Simulation summary

Crystal	Case	Method	Remark	Log10 of the rate of crossing the barrier in s⁻¹ (from the gas at 1 Torr, per free site, 100 °C)	Log10 of the rate of crossing the barrier in s⁻¹ (from the gas at 1 Torr, per free site, 200 °C)	Log10 of the rate of crossing the barrier in s⁻¹ (from the gas at 1 Torr, per free site, 300 °C)	Log10 of the rate of crossing the barrier in s⁻¹ (from the gas at 1 Torr, per free site, 400 °C)	Log10 of the rate constant of crossing the barrier in s⁻¹ (from the adsorbed state, 100 °C)	Log10 of the rate constant of crossing the barrier in s⁻¹ (from the adsorbed state, 200 °C)
hydroxylated hexagonal La2O3(0001) surface with 10.0 OH/nm²	reaction O-Ta(NMe2)4* + H2O → O-Ta(NMe2)3(OH)* + HNMe2 (co-reactant's ligand exchange; following O-H* + Ta(NMe2)5 → O-Ta(NMe2)4* + HNMe2; the grafted Ta is bonded to one O of the surface), 1.20 nm² surface cell	transition-state theory on HSE06-D3(BJ)//r2SCAN+rVV10	r2SCAN+rVV10 missed its lab check on barriers; a higher saddle may lie on the way; the barrier may be largely the molecule's release from another site	0.7	1.0	1.2	1.4	0.9	3.5